Calculated properties

r2SCAN meta-GGA run on additional tungsten atom in the amorphous LaAlO3 matrix, charge state q = +3, lowest-energy site per supercell, averaged over supercells (remark: this method missed its lab check; a learned potential made the glass) finished: shortest W–X distance (X = any atom) = 1.85 angstrom
r2SCAN meta-GGA run on additional tungsten atom in the amorphous Ta3N5 matrix, charge state q = +4, lowest-energy site per supercell, averaged over supercells (remark: this method missed its lab check; a learned potential made the glass; charge or spin leaves the guest in some cells; an electronic state is unsure) finished: shortest W–X distance (X = any atom) = 1.86 angstrom